| Formula | System | Functional | Remark | Result |
|---|---|---|---|---|
| adsorbate-free Ge(100) reconstructed p(2×2) with buckled dimers | reaction SiH3* → SiH2* + H* (further dissociation; following SiH3(NiPr2) → SiH3* + NiPr2*; the grafted Si is bonded to one Ge of the surface), 1.28 nm² cell | HSE06-D3(BJ)//r2SCAN+rVV10 | not checked against measurements | reaction energy to the product at the most stable site found -0.12 eV |
| the reaction Rh(EtCp)(chd)* → Rh(EtCp)* + chd* on Rh(211) precovered with 7.9 O per nm² | 1.78 nm² cell, chd: 1,3-cyclohexadiene | RPBE//rev-vdW-DF2 | the layer rearranges into a higher form than its reference, and a lower one may exist | transition-state energy referenced to the vapor-phase reactant 1.72 eV |